{"compound": "CoSn4Bi", "space_group": "C2/c", "method": "r²SCAN", "magnetic moment per atom [μB/atom]": 0.11}
{"compound": "Pd3Cu2Ag2", "space_group": "C2/m", "method": "r²SCAN", "atomic volume [Å³/atom]": 14.6}
{"compound": "Au2ScO4", "space_group": "C2/c", "method": "r²SCAN", "average Bader volume of Au [Å3]": 15.4, "average Bader volume of Sc [Å3]": 8.8, "average Bader volume of O [Å3]": 10.9}
{"compound": "NbPt9Ga2", "space_group": "P4/mmm", "method": "r²SCAN", "real part of the relative permittivity at 633 nm": 14, "imaginary part of the dielectric constant at a wavelength of 633 nm": 37}